First-principles data

At the HSE06 level, gallium-site aluminum (AlGa) in tetragonal Sr-Zn-Ga compound SrZn₃Ga (I4mm, tetragonal) (sublattice concentration 1/5) shows a mean density of states in a window of roughly ±0.4 eV centred on E_F of 0.388 states/eV per atom.
At the r2SCAN+rVV10 level, a neutral gallium vacancy (VGa) (next to 5 Ga) in tetragonal Sr-Cu-Ga compound SrCuGa₆ (P4/mmm, tetragonal) (32-atom supercell) shows a mean density of states in a window of roughly ±0.4 eV centred on E_F of 0.272 states/eV per atom.